Relaxed structures from a DFT study of Si on Ga's site at the Sb core of the 90° Shockley partial in GaSb (F-43m)

They can include metastable forms and reference structures, such as a clean host or a free molecule. Learned potentials proposed many of the starting structures, and made any amorphous part.

The defect in the dipole's cell (Ga287Sb288Si, charge -2, net moment 1 μB), relaxed in r2SCAN:
576
Lattice="21.2393 -21.3152 0.0118 23.7565 21.3152 -0.032 0 0 17.3492" pbc="T T T"
Sb 22.118 -18.209 0.024
Ga 24.59 -17.311 0.021
Sb 24.484 -14.654 0.015
Sb 16.967 -14.648 0.015
Ga 19.474 -13.756 0.019
Ga 26.948 -13.722 0.009
Sb 11.877 -11.113 0.021
Sb 19.441 -11.092 0.015
Sb 26.91 -11.081 0.008
Ga 21.949 -10.207 0.012
Sb 29.409 -7.576 0.01
Sb 21.988 -7.549 0.011
Ga 24.495 -6.652 0.007
Ga 31.881 -6.694 0.017
Ga 9.303 -6.625 0.02
Ga 16.979 -6.648 0.007
Sb 31.931 -4.072 0.012
Sb 9.212 -3.959 0.024
Sb 17.1 -3.986 0.004
Sb 24.598 -3.998 0.016
Ga 4.152 -3.106 0.022
Ga 19.651 -3.109 0.012
Ga 27.099 -3.087 0.013
Sb 20.003 -0.462 0.014
Sb 41.362 -0.465 -0.008
Sb 27.408 -0.449 0.009
Ga 38.847 0.394 -0.009
Ga 22.52 0.454 0.008
Sb 30.434 3.028 -0.016
Sb 38.338 3.042 0
Sb 22.854 3.102 0.009
Sb 15.514 3.236 0.007
Ga 33.043 3.856 0.011
Ga 25.386 3.999 0.01
Ga 40.827 4.004 -0.005
Ga 17.994 4.054 0.007
Sb 33.089 6.565 -0.007
Sb 18.067 6.687 0.003
Sb 25.503 6.66 0.005
Ga 28.029 7.537 0.008
Ga 35.617 7.499 -0.011
Ga 20.551 7.569 0
Sb 20.573 10.216 -0.003
Sb 28.063 10.204 0
Ga 15.614 11.046 0
Ga 23.063 11.109 -0.007
Ga 30.583 11.088 0.005
Sb 15.568 13.675 0.013
Sb 23.023 13.762 -0.012
Sb 30.555 13.76 -0.006
Ga 25.516 14.654 -0.011
Sb 25.414 17.31 -0.016
Ga 20.404 18.19 -0.018
Ga 34.42 -3.277 0.086
Sb 3.794 -0.449 0.114
Ga 1.26 0.45 0.056
Ga 8.599 0.427 0.085
Sb 34.819 -0.691 0.384
Ga 14.939 0.677 0.351
Ga 12.653 0.665 1.35
Sb 13.225 -3.863 2.009
Sb 37.446 -0.587 2.002
Sb 11.874 3.157 2.03
Sb 30.623 -11.097 2.15
Ga 13.172 -6.554 2.099
Ga 37.999 -3.167 2.141
Sb 31.012 -0.46 2.123
Ga 7.027 4.053 2.129
Ga 14.282 4.157 2.135
Ga 9.412 7.592 2.102
Sb 21.656 17.289 2.146
Ga 24.124 18.192 2.15
Sb 18.38 -18.202 2.185
Ga 20.866 -17.3 2.191
Sb 20.747 -14.645 2.184
Sb 28.186 -14.623 2.16
Ga 15.646 -13.807 2.184
Ga 23.238 -13.757 2.181
Sb 15.647 -11.115 2.175
Sb 23.197 -11.101 2.178
Ga 33.12 -10.274 2.16
Ga 10.621 -10.172 2.191
Ga 18.169 -10.213 2.186
Ga 25.684 -10.198 2.18
Sb 33.111 -7.654 2.154
Sb 10.634 -7.472 2.183
Sb 18.211 -7.539 2.192
Sb 25.712 -7.548 2.179
Ga 35.589 -6.806 2.219
Ga 20.739 -6.659 2.184
Ga 28.201 -6.651 2.176
Sb 5.459 -3.972 2.2
Sb 20.857 -3.998 2.197
Sb 28.304 -4.003 2.172
Ga 23.382 -3.094 2.187
Ga 30.8 -3.115 2.187
Ga 7.965 -3.023 2.237
Ga 15.853 -3.046 2.152
Sb 23.677 -0.443 2.206
Ga 18.895 0.443 2.213
Ga 26.216 0.46 2.182
Ga 42.533 0.461 2.158
Sb 34.277 2.984 2.221
Sb 4.593 3.099 2.179
Sb 19.147 3.099 2.179
Sb 26.629 3.102 2.176
Ga 36.929 3.834 2.159
Ga 21.645 4 2.181
Ga 29.212 3.952 2.17
Sb 29.293 6.631 2.171
Sb 36.878 6.551 2.154
Sb 21.762 6.658 2.171
Sb 14.346 6.77 2.163
Ga 31.843 7.484 2.18
Ga 16.846 7.563 2.169
Ga 24.265 7.558 2.172
Sb 16.853 10.194 2.171
Sb 24.304 10.218 2.166
Sb 31.869 10.185 2.168
Ga 19.328 11.099 2.163
Ga 26.811 11.111 2.167
Sb 19.277 13.743 2.152
Sb 26.786 13.775 2.163
Ga 21.757 14.639 2.153
Ga 29.295 14.677 2.167
Sb 23.794 20.852 2.167
Sb 35.586 -4.192 2.25
Sb 16.403 -0.429 2.252
Ga 5.093 0.455 2.267
Sb 7.683 -0.358 2.426
Ga 33.52 0.41 2.373
Sb 12.666 -0.38 3.879
Ga 12.077 -2.977 4.232
Ga 38.733 0.418 4.179
Ga 10.669 4.109 4.229
Sb 16.967 -14.66 4.347
Ga 26.953 -13.765 4.342
Sb 19.444 -11.103 4.348
Sb 26.904 -11.119 4.341
Ga 14.389 -10.167 4.333
Ga 21.95 -10.215 4.347
Ga 29.383 -10.24 4.323
Sb 21.987 -7.556 4.348
Sb 29.382 -7.61 4.334
Sb 14.41 -7.471 4.308
Ga 31.874 -6.806 4.326
Ga 24.487 -6.649 4.346
Sb 31.891 -4.195 4.326
Sb 24.609 -3.996 4.347
Sb 39.205 -4.043 4.326
Ga 27.114 -3.094 4.342
Sb 41.297 -0.463 4.286
Ga 1.245 0.452 4.35
Sb 15.43 3.11 4.283
Sb 22.862 3.104 4.349
Sb 38.319 3.068 4.317
Sb 8.204 3.227 4.332
Ga 17.921 3.981 4.339
Ga 25.394 4.005 4.342
Ga 40.827 3.992 4.313
Sb 18.035 6.634 4.335
Sb 10.654 6.738 4.254
Sb 25.514 6.67 4.338
Ga 20.523 7.537 4.337
Ga 35.624 7.493 4.33
Ga 13.126 7.607 4.336
Ga 28.043 7.556 4.333
Sb 13.119 10.228 4.336
Sb 20.555 10.191 4.33
Sb 28.088 10.23 4.331
Ga 15.621 11.042 4.345
Ga 23.045 11.093 4.334
Ga 30.614 11.134 4.328
Sb 23.001 13.749 4.327
Sb 30.621 13.825 4.326
Ga 18.046 14.628 4.327
Ga 25.495 14.64 4.327
Sb 25.388 17.296 4.322
Ga 20.412 18.201 4.311
Sb 22.121 -18.207 4.359
Ga 24.596 -17.308 4.359
Sb 24.477 -14.657 4.35
Ga 19.474 -13.765 4.35
Sb 11.879 -11.117 4.353
Ga 16.956 -6.612 4.361
Ga 9.388 -6.505 4.36
Sb 17.039 -3.938 4.374
Sb 9.414 -3.793 4.364
Ga 34.337 -3.301 4.402
Ga 4.116 -3.119 4.355
Ga 19.612 -3.089 4.363
Sb 3.759 -0.459 4.364
Sb 19.954 -0.441 4.448
Sb 27.408 -0.447 4.354
Ga 15.148 0.435 4.401
Ga 29.937 0.393 4.364
Ga 22.491 0.455 4.397
Sb 30.433 3.039 4.366
Ga 33.054 3.868 4.41
Sb 33.09 6.572 4.377
Sb 15.6 13.664 4.359
Ga 8.795 0.661 4.7
Sb 33.919 -0.711 4.751
Ga 11.074 0.653 5.704
Sb 31.326 -0.603 6.377
Sb 37.727 -0.471 6.432
Sb 11.819 3.144 6.377
Ga 9.423 7.577 6.442
Sb 18.355 -18.21 6.524
Ga 20.848 -17.313 6.527
Sb 20.736 -14.654 6.524
Sb 28.185 -14.613 6.525
Ga 15.696 -13.755 6.514
Ga 23.23 -13.767 6.521
Sb 15.672 -11.081 6.499
Sb 23.189 -11.108 6.519
Sb 30.63 -11.102 6.484
Ga 10.623 -10.178 6.522
Ga 18.191 -10.2 6.515
Ga 25.677 -10.208 6.506
Ga 33.113 -10.237 6.513
Sb 25.704 -7.558 6.513
Sb 33.108 -7.616 6.524
Sb 10.633 -7.479 6.525
Sb 18.232 -7.537 6.513
Ga 35.599 -6.788 6.53
Ga 20.757 -6.657 6.519
Ga 28.194 -6.672 6.497
Ga 13.167 -6.558 6.498
Sb 35.573 -4.169 6.545
Sb 5.431 -4.008 6.512
Sb 20.877 -4 6.515
Sb 28.282 -4.031 6.511
Sb 13.213 -3.866 6.489
Ga 30.767 -3.173 6.466
Ga 7.924 -3.053 6.511
Ga 23.404 -3.097 6.518
Ga 37.964 -3.133 6.482
Sb 23.735 -0.449 6.535
Ga 42.505 0.449 6.474
Ga 26.247 0.468 6.527
Sb 4.591 3.112 6.518
Sb 19.121 3.09 6.516
Sb 26.62 3.113 6.517
Ga 14.3 4.017 6.471
Ga 21.634 3.988 6.512
Ga 29.184 3.985 6.511
Ga 37.029 3.964 6.513
Ga 7.036 4.066 6.527
Sb 36.946 6.64 6.498
Sb 14.325 6.669 6.491
Sb 21.755 6.65 6.507
Sb 29.282 6.655 6.51
Ga 16.818 7.523 6.503
Ga 24.262 7.545 6.506
Ga 31.821 7.53 6.517
Sb 16.845 10.16 6.508
Sb 24.3 10.206 6.5
Sb 31.859 10.214 6.505
Ga 19.321 11.078 6.497
Ga 26.808 11.093 6.499
Sb 19.28 13.725 6.492
Sb 26.773 13.755 6.493
Ga 21.754 14.646 6.496
Ga 29.28 14.647 6.489
Sb 21.659 17.301 6.485
Ga 24.13 18.205 6.492
Sb 23.816 20.868 6.499
Ga 15.804 -3.006 6.566
Sb 7.339 -0.436 6.618
Ga 4.861 0.45 6.566
Ga 18.658 0.45 6.607
Sb 34.509 3.033 6.563
Ga 35.231 0.442 6.693
Sb 16.056 -0.344 6.752
Sb 11.07 -0.413 8.21
Ga 29.4 -10.212 8.648
Sb 14.444 -7.52 8.645
Sb 39.203 -4.069 8.636
Ga 11.708 -3.007 8.558
Ga 30.079 0.4 8.588
Ga 10.682 4.088 8.564
Sb 10.645 6.716 8.609
Sb 22.117 -18.209 8.698
Ga 24.589 -17.311 8.695
Sb 24.484 -14.654 8.689
Sb 16.967 -14.649 8.69
Ga 19.475 -13.756 8.695
Ga 26.948 -13.721 8.681
Sb 11.88 -11.108 8.695
Sb 19.443 -11.091 8.691
Sb 26.912 -11.08 8.677
Ga 14.402 -10.201 8.672
Ga 21.952 -10.205 8.689
Sb 29.412 -7.572 8.662
Sb 21.994 -7.546 8.696
Ga 31.887 -6.689 8.68
Ga 9.302 -6.626 8.694
Ga 16.981 -6.646 8.683
Ga 24.504 -6.648 8.692
Sb 31.946 -4.063 8.663
Sb 9.211 -3.96 8.698
Sb 17.103 -3.984 8.679
Sb 24.612 -3.991 8.694
Ga 34.44 -3.275 8.739
Ga 4.151 -3.106 8.697
Ga 19.655 -3.106 8.689
Ga 27.121 -3.085 8.678
Sb 20.011 -0.46 8.693
Sb 41.355 -0.464 8.666
Sb 27.493 -0.449 8.657
Ga 1.256 0.449 8.729
Ga 38.83 0.383 8.67
Ga 22.532 0.453 8.693
Sb 38.337 3.039 8.675
Sb 8.265 3.108 8.665
Sb 22.856 3.103 8.685
Sb 30.462 3.057 8.657
Sb 15.513 3.236 8.679
Ga 33.068 3.885 8.688
Ga 25.388 4 8.688
Ga 40.827 4.001 8.671
Ga 17.993 4.056 8.682
Sb 33.095 6.585 8.669
Sb 18.065 6.689 8.676
Sb 25.503 6.661 8.68
Ga 28.03 7.535 8.684
Ga 35.625 7.507 8.665
Ga 13.123 7.578 8.657
Ga 20.55 7.571 8.674
Sb 13.115 10.213 8.663
Sb 20.572 10.218 8.669
Sb 28.064 10.203 8.675
Ga 15.617 11.034 8.674
Ga 23.062 11.11 8.668
Ga 30.582 11.088 8.679
Sb 15.575 13.659 8.689
Sb 23.022 13.764 8.661
Sb 30.554 13.76 8.668
Ga 18.036 14.607 8.657
Ga 25.515 14.655 8.663
Sb 25.413 17.311 8.659
Ga 20.405 18.192 8.653
Sb 3.792 -0.449 8.788
Ga 8.599 0.427 8.76
Sb 34.897 -0.694 9.048
Ga 14.935 0.678 9.026
Ga 12.651 0.664 10.024
Sb 13.225 -3.863 10.683
Sb 37.464 -0.604 10.71
Sb 11.873 3.156 10.704
Sb 28.185 -14.621 10.833
Sb 30.618 -11.103 10.813
Ga 13.171 -6.553 10.774
Ga 28.23 -6.632 10.824
Ga 38.017 -3.184 10.816
Ga 30.824 -3.139 10.845
Ga 15.852 -3.046 10.825
Ga 42.53 0.46 10.833
Sb 26.641 3.101 10.85
Ga 36.939 3.842 10.835
Ga 7.026 4.053 10.804
Ga 14.284 4.149 10.812
Sb 29.299 6.627 10.846
Sb 36.884 6.557 10.83
Sb 21.762 6.66 10.844
Sb 14.352 6.76 10.841
Ga 9.413 7.583 10.775
Ga 16.849 7.56 10.847
Ga 24.265 7.558 10.847
Sb 16.859 10.19 10.846
Sb 24.305 10.219 10.84
Sb 31.869 10.188 10.844
Ga 19.333 11.097 10.838
Ga 26.812 11.112 10.841
Sb 19.287 13.742 10.829
Sb 26.787 13.775 10.836
Ga 21.764 14.642 10.829
Ga 29.296 14.677 10.841
Sb 21.655 17.29 10.82
Ga 24.123 18.195 10.824
Sb 23.793 20.854 10.843
Sb 18.381 -18.201 10.861
Ga 20.867 -17.298 10.866
Sb 20.75 -14.642 10.859
Ga 15.651 -13.803 10.859
Ga 23.242 -13.753 10.855
Sb 15.65 -11.112 10.85
Sb 23.204 -11.096 10.854
Ga 33.109 -10.284 10.859
Ga 10.622 -10.172 10.867
Ga 18.172 -10.209 10.861
Ga 25.693 -10.193 10.851
Sb 33.092 -7.636 10.868
Sb 10.633 -7.472 10.857
Sb 18.213 -7.535 10.869
Sb 25.738 -7.542 10.864
Ga 35.608 -6.824 10.899
Ga 20.742 -6.655 10.863
Sb 35.612 -4.225 10.889
Sb 5.458 -3.972 10.874
Sb 20.866 -3.993 10.872
Sb 28.316 -3.988 10.853
Ga 23.394 -3.087 10.862
Ga 7.964 -3.024 10.911
Sb 31.1 -0.481 10.856
Sb 16.402 -0.43 10.923
Sb 23.725 -0.44 10.874
Ga 18.893 0.445 10.886
Ga 5.092 0.456 10.941
Ga 26.288 0.452 10.852
Sb 34.291 3.007 10.894
Sb 4.592 3.099 10.853
Sb 19.147 3.101 10.852
Ga 29.223 3.945 10.858
Ga 21.645 4.002 10.855
Ga 31.845 7.488 10.86
Ga 33.613 0.422 11.015
Sb 7.682 -0.359 11.1
Sb 12.665 -0.382 12.553
Ga 12.076 -2.978 12.906
Ga 38.738 0.42 12.876
Ga 10.669 4.105 12.904
Sb 10.655 6.734 12.928
Sb 22.127 -18.201 13.034
Ga 24.602 -17.299 13.034
Sb 16.969 -14.659 13.022
Sb 24.487 -14.645 13.025
Ga 19.476 -13.763 13.025
Ga 26.966 -13.749 13.017
Sb 11.88 -11.117 13.029
Sb 19.447 -11.1 13.023
Sb 26.922 -11.093 13.017
Ga 14.389 -10.166 13.008
Ga 21.954 -10.211 13.022
Ga 29.418 -10.243 12.998
Sb 21.996 -7.552 13.023
Sb 29.425 -7.583 13.012
Sb 14.408 -7.47 12.982
Si 31.887 -6.76 13.01
Ga 16.953 -6.61 13.035
Ga 24.497 -6.642 13.021
Ga 9.387 -6.506 13.035
Sb 31.932 -4.172 13.031
Sb 24.62 -3.989 13.023
Sb 39.211 -4.049 13.009
Sb 17.039 -3.937 13.046
Sb 9.413 -3.794 13.039
Ga 34.428 -3.32 13.047
Ga 4.115 -3.119 13.03
Ga 19.613 -3.087 13.034
Ga 27.125 -3.081 13.027
Sb 3.759 -0.458 13.038
Sb 41.301 -0.461 12.968
Sb 27.466 -0.443 13.042
Ga 1.248 0.457 13.024
Sb 15.433 3.102 12.957
Sb 22.865 3.104 13.02
Sb 38.32 3.07 12.997
Sb 8.203 3.226 13.006
Ga 17.922 3.98 13.014
Ga 25.399 4.001 13.017
Ga 40.828 3.993 12.99
Sb 18.038 6.633 13.012
Sb 25.516 6.667 13.01
Ga 20.526 7.536 13.012
Ga 35.625 7.494 13.007
Ga 13.129 7.592 13.011
Ga 28.044 7.554 13.007
Sb 13.131 10.215 13.011
Sb 20.559 10.19 13.004
Sb 28.089 10.229 13.003
Ga 15.633 11.035 13.023
Ga 23.048 11.094 13.008
Ga 30.614 11.134 13.005
Sb 15.615 13.657 13.037
Sb 23.008 13.75 13.002
Sb 30.621 13.825 13.001
Ga 18.062 14.625 13.004
Ga 25.5 14.641 13.002
Sb 25.387 17.297 12.996
Ga 20.416 18.203 12.988
Sb 19.962 -0.439 13.113
Ga 15.148 0.428 13.073
Ga 30.026 0.364 13.127
Ga 22.504 0.455 13.056
Sb 30.444 3.028 13.05
Ga 33.053 3.867 13.088
Sb 33.093 6.572 13.053
Sb 34.086 -0.745 13.3
Ga 8.795 0.66 13.374
Ga 11.074 0.652 14.378
Sb 37.733 -0.477 15.125
Sb 11.819 3.142 15.052
Ga 14.303 4.006 15.144
Ga 9.425 7.567 15.118
Sb 18.358 -18.208 15.2
Ga 20.851 -17.31 15.202
Sb 20.74 -14.65 15.198
Sb 28.185 -14.612 15.201
Ga 15.691 -13.76 15.188
Ga 23.235 -13.762 15.196
Sb 15.669 -11.084 15.172
Sb 23.196 -11.103 15.192
Sb 30.626 -11.109 15.171
Ga 33.106 -10.25 15.166
Ga 10.622 -10.178 15.198
Ga 18.188 -10.202 15.189
Ga 25.686 -10.201 15.185
Sb 33.093 -7.603 15.167
Sb 10.632 -7.479 15.2
Sb 18.228 -7.538 15.184
Sb 25.728 -7.549 15.18
Ga 35.61 -6.768 15.19
Ga 20.752 -6.658 15.188
Ga 13.166 -6.559 15.173
Ga 28.22 -6.642 15.204
Sb 35.583 -4.156 15.24
Sb 5.431 -4.008 15.186
Sb 20.873 -4.001 15.186
Sb 28.299 -4.006 15.196
Sb 13.213 -3.866 15.163
Ga 7.924 -3.053 15.186
Ga 23.399 -3.096 15.19
Ga 30.778 -3.11 15.19
Ga 37.98 -3.133 15.168
Ga 15.804 -3.007 15.239
Sb 31.436 -0.561 15.168
Sb 23.729 -0.449 15.2
Ga 4.862 0.45 15.241
Ga 26.239 0.464 15.191
Ga 42.513 0.452 15.151
Sb 34.497 3.009 15.235
Sb 4.592 3.114 15.193
Sb 19.122 3.089 15.189
Sb 26.623 3.11 15.191
Ga 21.635 3.986 15.184
Ga 29.188 3.987 15.191
Ga 37.016 3.954 15.188
Ga 7.037 4.066 15.201
Sb 21.757 6.649 15.181
Sb 36.94 6.631 15.174
Sb 14.331 6.656 15.162
Sb 29.281 6.656 15.183
Ga 16.821 7.522 15.179
Ga 24.264 7.543 15.179
Ga 31.821 7.526 15.194
Sb 16.85 10.161 15.19
Sb 24.301 10.204 15.174
Sb 31.86 10.212 15.18
Ga 19.328 11.075 15.172
Ga 26.809 11.092 15.173
Sb 19.291 13.721 15.166
Sb 26.775 13.754 15.167
Ga 21.762 14.647 15.17
Ga 29.281 14.647 15.164
Sb 21.66 17.302 15.163
Ga 24.131 18.207 15.168
Sb 23.822 20.87 15.175
Sb 7.34 -0.436 15.293
Ga 18.66 0.449 15.274
Ga 35.223 0.414 15.345
Sb 16.058 -0.346 15.425
Sb 11.071 -0.412 16.886
Ga 11.709 -3.007 17.233
Ga 29.966 0.369 17.193
Ga 10.683 4.088 17.239
Ga 14.398 -10.204 17.346
Ga 29.398 -10.215 17.338
Sb 14.442 -7.523 17.319
Sb 39.202 -4.071 17.324
Sb 8.266 3.108 17.34
Sb 10.646 6.716 17.288
Ga 13.124 7.576 17.315
Sb 13.117 10.21 17.32
Ga 18.036 14.605 17.32
